DFT (r2SCAN) gives ZrNi3P2 (space group C2/m) a volume of 12.5 Å³ per atom.
DFT (r2SCAN) gives a neutral vacancy on the O sublattice (V(O)) in potassium copper oxide KCuO (space group Cmcm) a change of the net moment by a vacancy of 0.00 μB.
DFT (r2SCAN) gives Ni2Bi3 intermetallic (space group C2/m) a net magnetic moment of 0.00 μB per atom.
the study of a defect (r2SCAN+rVV10, against HSE06's band edges) predicts that interstitial Co in Ag2GeSe2S (space group Cmc21) has a defect's formation energy in mid-gap, under the growth that favours it of 1.52 eV and an interstitial's formation energy in mid-gap, from its element of 0.84 eV.